First-principles data

When In2GeS (I-42d) is calculated with PET-MAD-S 1.6 (machine-learned potential), the energy of formation is -0.33 eV per atom.
When the scandium gallium nitride Sc2GaN3 (Pmmm) is calculated with PBEsol, the energy of formation is -1.40 eV per atom.
We ran r2SCAN on Pt2Mo-type MoNi2 (Immm) and found that its energy of formation is -0.04 eV per atom.
When intermetallic HfRuAl2 (F-43m) is calculated with PET-MAD-S 1.6 (machine-learned potential), the energy of formation is -0.55 eV per atom.
When intermetallic VNi2Ga (P4/mmm) is calculated with PET-OMat-S (machine-learned potential), the energy of formation is -0.26 eV per atom.
When intermetallic V4CrFe (P4/mmm) is calculated with RPA@r2SCAN, the energy of formation is -0.12 eV per atom.
We ran RPA@r2SCAN on layered lithium niobite (remark: doubtful: it includes the strain energy of another functional's geometry) and found that its energy of formation is -2.57 eV per atom.
We ran rVV10 on BeS (Fm-3m) and found that its energy of formation is -0.60 eV per atom. As measured, BeS (F-43m) has a formation enthalpy of -230 kJ/mol.